Mo segregated at the Σ5 (210)[001] symmetric tilt grain boundary in fcc Rh, substituting on the most open Rh site, one solute atom per 0.81 nm² by r2SCAN (remark: this method missed its lab check) => segregation energy from substitutional solution in bulk rhodium (negative when the solute is bound) 0.42 eV